Computed values

Task: estimate the r²SCAN result for F6 Hf1 Pd1 (#225).
Answer: absolute value of the spin moment μ$_S$ at the Pd site (SOC included) 1.47 Bohr magnetons

Task: estimate the r²SCAN result for Ag3 P1 Se4 (#31).
Answer: ratio of bulk modulus to shear modulus 3.31, longitudinal speed of sound 3.20 km/s, shear sound velocity 1.48 km/s, v$_m$ 1.67 km/s, Θ$_D$ 172 K and κ$_{ph}$,min 0.41 W/(m K)

Q: What does r2SCAN+rVV10 give for Ce1 I1 O1 (#129)?
A: The net magnetic moment μ is 0.33 μB per atom.

Task: estimate the r2SCAN+rVV10 result for Sb3AsS6 (P21/m).
Answer: enthalpy of formation -0.21 eV per atom

Q: What does r2SCAN+rVV10 give for BaMgSb2 (I4/mmm)?
A: The theoretical band gap E$_g$ is 0.00 eV.

Q: What does HSE give for FrYS2 (R-3m)?
A: The theoretical E$_g$^dir is 3.51 eV, the theoretical electronic band gap E$_g$ with SOC included is 2.93 eV and the theoretical E$_g$^dir (with SOC) is 3.42 eV.

Task: estimate the r²SCAN result for Cs1 Li1 Mo3 O10 (#62).
Answer: energy above hull (E$_{hull}$) 1 meV/atom, atomization energy per atom 5.38 eV per atom and calculated density 4.21 g cm⁻³

Task: estimate the r²SCAN result for Ga1 O6 Os1 Sr1 (#149).
Answer: effective mass of electrons in the (001) plane 2.1 m_e and electron effective mass along the c axis 17 m_e